First-principles data

formula	space group	system	experimental value	functional	remark	result
wurtzite gallium mononitride	-	at 6 GPa	GaN (P63mc) at ambient pressure: electronic permittivity = 5.35; GaN (hexagonal, P63mc) at ambient pressure: refractive index = 2.4	DFT-PBE	-	minimum optical phonon frequency ω_min at the Γ point (imaginary modes negative) 135.9 cm⁻¹; ε∞ (isotropic average) 5.779; n∞ (orientational average) 2.404
Pt3TeSSe4	-	isolated sheet, uniaxial strain εxx = -0.8%, x ∥ shortest lattice vector	-	HSE06@PBE	doubtful	ionization potential (IP) 5.92 eV
Ir2Pt3PdSi3	Amm2	-	-	BLYP	-	enthalpy of formation -0.36 eV/atom
Sb4AlGaN3P3	P3m1	-	-	PET-OMat-S (machine-learned potential)	-	average volume per atom 23.8 Å³ per atom
lanthanum oxide chloride	P4/nmm	-	-	DFT-PBEsol	without LO-TO splitting	ω_max(Γ) 461 cm⁻¹
PbAl2TiO6	I-42m	at 10 GPa	-	DFT-PBE	-	calculated VBM–CBM gap 0.79 eV
thallium monobromide	-	isolated sheet, isotropic in-plane strain of +3.2%	-	DFT-PBE	-	mean nearest-neighbor separation 3.092 angstrom; thickness between the outermost atoms 3.215 angstrom; shortest Br nearest-neighbour distance 3.092 angstrom; longest Br–X distance (X = first-shell neighbor) 3.464 angstrom
nickel disilicide	Fm-3m	-	a = 5.406 Å (cubic), density = 4.83 g/cm³ (cubic, 298 K)	DFT-PBE	-	a-axis lattice constant 5.444 angstrom; calculated density 4.729 g/cm3; mean nearest-neighbor separation 2.357 angstrom; shortest Ni nearest-neighbour distance 2.357 angstrom; longest Ni–X distance (X = first-shell neighbor) 2.357 angstrom